Calculated properties

ruthenium monoboride in P-6m2, hexagonal was studied in optB88-vdW//rev-vdW-DF2 (remark: not checked against measurements), where its free energy of formation at 200 °C from harmonic phonons equals -0.301 eV per atom, its free energy of formation at 300 °C from harmonic phonons equals -0.301 eV per atom and its free energy of formation at 400 °C from harmonic phonons equals -0.301 eV per atom. WAl12 in Im-3, cubic was studied in rev-vdW-DF2 (remark: not checked against measurements), where its free energy of formation at 200 °C from harmonic phonons equals -0.074 eV per atom, its free energy of formation at 300 °C from harmonic phonons equals -0.072 eV per atom and its free energy of formation at 400 °C from harmonic phonons equals -0.069 eV per atom. antifluorite dirhodium phosphide was studied in r²SCAN+rVV10//rev-vdW-DF2 (remark: not checked against measurements), where its harmonic Gibbs free energy of formation at 200 °C from solid Rh and black phosphorus equals -0.825 eV per atom, its harmonic Gibbs free energy of formation at 300 °C from solid Rh and black phosphorus equals -0.823 eV per atom and its harmonic Gibbs free energy of formation at 400 °C from solid Rh and black phosphorus equals -0.820 eV per atom. Ta3I7 in Cmce, orthorhombic was studied in RPBE//rev-vdW-DF2 (remark: not checked against measurements), where its Gibbs free energy of formation at 200 °C from solid Ta and I2 gas at 1 bar (harmonic approximation) equals -0.153 eV per atom, its Gibbs free energy of formation at 300 °C from solid Ta and I2 gas at 1 bar (harmonic approximation) equals -0.094 eV per atom and its Gibbs free energy of formation at 400 °C from solid Ta and I2 gas at 1 bar (harmonic approximation) equals -0.037 eV per atom. Nb4N5 in I4/m, tetragonal was studied in RPBE//rev-vdW-DF2 (remark: not checked against measurements), where its Gibbs free energy of formation at 200 °C from solid Nb and N2 gas at 1 bar (harmonic approximation) equals -0.618 eV per atom, its Gibbs free energy of formation at 300 °C from solid Nb and N2 gas at 1 bar (harmonic approximation) equals -0.566 eV per atom and its Gibbs free energy of formation at 400 °C from solid Nb and N2 gas at 1 bar (harmonic approximation) equals -0.515 eV per atom. hexagonal niobium diboride was studied in r²SCAN+rVV10//rev-vdW-DF2 (remark: not checked against measurements), where its free energy of formation at 200 °C from harmonic phonons equals -0.769 eV per atom, its free energy of formation at 300 °C from harmonic phonons equals -0.767 eV per atom and its free energy of formation at 400 °C from harmonic phonons equals -0.765 eV per atom. Within optB88-vdW//rev-vdW-DF2, cobalt monoboride in Pnma, orthorhombic (remark: not checked against measurements) is found to have a free energy of formation at 200 °C from harmonic phonons of -0.352 eV per atom, a free energy of formation at 300 °C from harmonic phonons of -0.352 eV per atom and a free energy of formation at 400 °C from harmonic phonons of -0.352 eV per atom. Within rev-vdW-DF2, hexagonal molybdenum phosphide (remark: not checked against measurements) is found to have a harmonic Gibbs free energy of formation at 200 °C from solid Mo and black phosphorus of -0.654 eV per atom, a harmonic Gibbs free energy of formation at 300 °C from solid Mo and black phosphorus of -0.649 eV per atom and a harmonic Gibbs free energy of formation at 400 °C from solid Mo and black phosphorus of -0.643 eV per atom. Within r²SCAN+rVV10//rev-vdW-DF2, copper diphosphide in P2_1/c, monoclinic (remark: not checked against measurements) is found to have a harmonic Gibbs free energy of formation at 200 °C from solid Cu and black phosphorus of -0.169 eV per atom, a harmonic Gibbs free energy of formation at 300 °C from solid Cu and black phosphorus of -0.169 eV per atom and a harmonic Gibbs free energy of formation at 400 °C from solid Cu and black phosphorus of -0.169 eV per atom. Within rev-vdW-DF2, α-WB in I41/amd (remark: not checked against measurements) is found to have a free energy of formation at 200 °C from harmonic phonons of -0.381 eV per atom, a free energy of formation at 300 °C from harmonic phonons of -0.383 eV per atom and a free energy of formation at 400 °C from harmonic phonons of -0.385 eV per atom. palladium(II) bromide in C2/c, monoclinic was studied in rev-vdW-DF2 (remark: not checked against measurements; counts from a falsely ferromagnetic state of an element; has imaginary modes), where its Gibbs free energy of formation at 200 °C from solid Pd and Br2 gas at 1 bar (harmonic approximation) equals -0.236 eV per atom, its Gibbs free energy of formation at 300 °C from solid Pd and Br2 gas at 1 bar (harmonic approximation) equals -0.185 eV per atom and its Gibbs free energy of formation at 400 °C from solid Pd and Br2 gas at 1 bar (harmonic approximation) equals -0.135 eV per atom. Ni3C in R-3c was studied in RPBE//rev-vdW-DF2 (remark: not checked against measurements), where its free energy of formation at 200 °C from harmonic phonons equals 0.041 eV per atom, its free energy of formation at 300 °C from harmonic phonons equals 0.038 eV per atom and its free energy of formation at 400 °C from harmonic phonons equals 0.035 eV per atom.